First-principles data

Within SevenNet-0 (machine-learned potential), Sc3Hf5N8 in R-3m is found to have a formation energy of -1.91 eV per atom.

Within PBEsol, HgCd4S4Te in Cm is found to have a formation energy of -0.50 eV per atom.

Ga3InB4As6Sb2 in P1 was studied in r2SCAN, where its formation energy equals 0.02 eV per atom.

Within HSE06, AlRhFeHf in F-43m (remark: doubtful: it includes the strain energy of another functional's geometry) is found to have a formation energy of -0.67 eV per atom.

Within TPSS, NbTaSr2N2O4 in I4 (remark: doubtful: the pseudopotential, basis or grid may have caused an error) is found to have a formation energy of -2.31 eV per atom.

VMnKF6 in P312 was studied in r²SCAN+rVV10 (remark: doubtful: it includes the strain energy of another functional's geometry), where its formation energy equals -3.11 eV per atom.

AgGeSiP3 in Cm was studied in HSE06 (remark: doubtful: it includes the strain energy of another functional's geometry), where its formation energy equals -0.08 eV per atom.

AlGaCu2Pd2Zr2 in P-4m2 was studied in r²SCAN+SOC, where its formation energy equals -0.59 eV per atom.

Within PET-MAD-S 1.6 (machine-learned potential), Ag5Se4 in I4/m is found to have a formation energy of -0.03 eV per atom.

Al2Ge2O7 in P21/c was studied in HSE06 (remark: doubtful: it includes the strain energy of another functional's geometry), where its formation energy equals -2.37 eV per atom.

Within HSE06, VW3B8 in P6/mmm (remark: doubtful: it includes the strain energy of another functional's geometry) is found to have a formation energy of -0.22 eV per atom.

In2Te2S3 in C2/m was studied in LDA (remark: doubtful: it includes the strain energy of another functional's geometry), where its formation energy equals -0.29 eV per atom.

Within r2SCAN, Ti2Si3C5 in Cm is found to have a formation energy of -0.25 eV per atom.

When DyAlO3 (Pnma) is measured, the formation enthalpy is -1794.6 kJ/mol (perovskite, 298 K). DyAlO3 in Pnma was studied in r2SCAN (remark: doubtful: it includes the strain energy of another functional's geometry), where its formation energy equals -3.64 eV per atom.

InAl2BAs4 in R3m was studied in PBEsol, where its formation energy equals -0.06 eV per atom.

Within TPSS, Bi5Sb3O14 in P-1 (remark: doubtful: it includes the strain energy of another functional's geometry) is found to have a formation energy of -1.28 eV per atom.

Sc3Y3C2 in C2 was studied in r²SCAN+SOC, where its formation energy equals -0.33 eV per atom.

Within r2SCAN, AlCrMgO4 spinel in Imma is found to have a formation energy of -2.69 eV per atom.

Within HSE06, RuTiSrBaO6 in F-43m is found to have a formation energy of -2.54 eV per atom.

Within vdW-DF2, Y2CI2 in R-3m (remark: doubtful: it includes the strain energy of another functional's geometry) is found to have a formation energy of -1.23 eV per atom.

Tl2CaBr4 in C2/m was studied in GAM (remark: doubtful: it includes the strain energy of another functional's geometry), where its formation energy equals -1.43 eV per atom.

Cd2Mg2Cs4SbAs3 in Fmm2 was studied in PBEsol, where its formation energy equals -0.54 eV per atom.

Within r2SCAN, Ni2VTiSi4 in I4/mmm is found to have a formation energy of -0.39 eV per atom.

Within r2SCAN, PbSnGe4Si10 in Amm2 is found to have a formation energy of 0.11 eV per atom.